BEEF-vdW on rev-vdW-DF2 geometries run on unpassivated (110) face of rutile-structured GeO2, ordered monolayer of the amine C6H7N (R-NH2 → RNH2*, R = phenyl), 4.2 molecules per nm², 3 per cell (remark: this kind of calculation missed its lab check; sensitive to the slab's thickness; such changes were mostly too negative; not every molecule is bonded to the surface) finished: ΔWF upon coating (vacuum-level offset, band bending not included) = -2.41 eV
r2SCAN+rVV10 run on amorphous phase of SnO2, reaction Sn-O + CH3OH → Sn-OCH3 + H-O of one molecule with one Sn-O bond, at one 2.11 Å bond picked as typical, with the attacked Sn bonded to 6 O, and the leaving O to 3 Sn at angles of 104° and 104° to the bond, in the product (remark: a learned potential made the glass; other bonds change too; the molecule falls apart with no barrier) finished: Sn–O distance for the scissile bond (attacked to departing atom) = 3.28 Å, distance between the attacked Sn and the O of the molecule = 2.13 Å, O–H distance (O from the molecule, H the transferred atom) = 1.60 Å, distance between the leaving O and the transferred H = 0.99 Å
LAK on r2SCAN geometries run on Ga2O3 (amorphous), O atom (bonded to 3 Ga; 2.24 Å from the defect) at an O vacancy (charge +2; the missing O was bonded to 3 Ga; nearest metals Ga at 1.7 Å, Ga at 2.1 Å, Ga at 2.8 Å, Ga at 3.1 Å and Ga at 3.6 Å) (remark: such values missed their lab check; a learned potential made the glass; includes a lasting rearrangement of the glass; the sign means little, as η is near 1) finished: ¹⁷O C_Q = 3.48 MHz
DFT-HSE06 run on theta-Al2O3 (space group C2/m), C on O's site next to a vacancy of O, in the lowest form on its migration path (remark: a rival form or path lies close; not checked against measurements) finished: lowest principal value of the elastic dipole tensor for q = -2, EF = E_VBM (positive = expansive) = 7.0 eV, middle of the three eigenvalues of the elastic dipole P, charge state q = -2, Fermi level pinned at the VBM, P > 0 for expansion = 9.4 eV, highest principal component of the elastic dipole tensor, P_max (charge state -2, Fermi level at the valence band maximum, positive for expansion of the host) = 15.8 eV
HISS run on interstitial O atom in the vicinity of the a-Al2O3/a-InGa3Zn2O8 interface, 2.2 Å into the amorphous InGa3Zn2O8 from interface 1, bonded to 1 Al + 1 In + 1 Zn at charge +2, bonded to 2 Al + 1 Ga + 1 Zn at charge -2 (remark: one site in one model; one charge is only metastable; the glass itself may hold the carrier; includes a wider rearrangement of the stack; not converged with the cell's size; its depth differs with its charge; the same calculation in HSE06 missed its lab check) finished: thermodynamic transition level ε(0/-1) relative to the valence band maximum of amorphous InGa3Zn2O8 = 3.95 eV
PBEsol on HSE06 geometries run on monoclinic ZrO2 (space group P2_1/c), Rh_Zr defect, charge 0, spin 1/2, about C1 symmetry, nucleus: Zr with 7 O at 2.06 to 2.28 Å, 3.41 Å from the atom with the most spin (remark: hardly checked against measurements for such a metal; the isotropic part lacks core polarization) finished: ⁹¹Zr dipolar hyperfine term T (A∥ = a_iso + 2T) = -1.11 MHz
r2SCAN+rVV10 run on tetragonal ordered Mg0.5Zn0.5Se (space group P-4m2), Ar_i defect, an ordered alloy finished: Q_Bader(Ar), q = +2 = -0.07 e, Q_Bader(Ar), q = 0 = -0.16 e
DFT-r2SCAN run on Hf0.75Zr0.25O2 (polar orthorhombic Pca2₁) doped with Ga on 12.5% of the cation sublattice and charge-balanced by vacancies on 3.12% of O sites, stress-free, one quasi-random Hf21Zr7Ga4O62 cell (remark: not checked against measurements; the polar phase is strongly distorted) finished: Hill-averaged bulk modulus = 184 GPa, polycrystalline shear modulus in the Hill approximation = 84 GPa